DFT results

Within r²SCAN, Al4TaN5(11-21) (P3m1) (remark: may be polar) is found to have a surface energy σ of 2.23 J m⁻².

Within r2SCAN+rVV10, Ga38As33(001) (P-4m2) is found to have a surface energy σ of 0.76 J m⁻².

Within r2SCAN+rVV10, Sr3Cd2As2Se2(0001) (R-3m) is found to have a surface energy σ of 0.66 J m⁻².

Within r²SCAN, Hf3Co2CuInSb2(130) (Imm2) (non-spin-polarized) is found to have a surface energy σ of 1.97 J m⁻².

Within r2SCAN+rVV10, La5ThW2O13Cl5(110) (P-1) is found to have a surface energy σ of 0.75 J m⁻².

Within r²SCAN, the (10-12) surface of CaWN2 (P-6m2) is found to have a surface energy σ of 2.06 J m⁻².

Within r2SCAN+rVV10, the (010) surface of Cs12Ag5BiCuV5Te24 (F222) is found to have a surface energy σ of 0.21 J m⁻².

Within r²SCAN, Na3Cu3As2S6(110) (I-43m) (remark: perhaps lowered by a distortion) is found to have a surface energy σ of 0.28 J m⁻².

Within r²SCAN, MgRhSn2(011) (P2_1/c) is found to have a surface energy σ of 0.52 J m⁻².

Within r²SCAN, LuZr2NiPt2Sn2Bi(301) (C222_1) (non-spin-polarized) is found to have a surface energy σ of 1.67 J m⁻².

Within r²SCAN, Zr2VRe3(0001) (R-3m) is found to have a surface energy σ of 2.92 J m⁻².

The (02-21) surface of NiTe (R3m) (no spin) was studied in r²SCAN, where its surface energy σ equals 0.54 J m⁻².

Ba2BiGaO6(100) (Fm-3m) was studied in r2SCAN+rVV10, where its surface energy σ equals 1.26 J m⁻².

The (101) surface of Fe2CoPt (P4/mmm) was studied in r²SCAN, where its surface energy σ equals 2.22 J m⁻².

Within r²SCAN, the (010) facet of Pb15Zr16O45(TeO3) (C2) is found to have a surface energy σ of 1.02 J m⁻².

Within r²SCAN, PdGaSn(331) (F-43m) is found to have a surface energy σ of 0.83 J m⁻².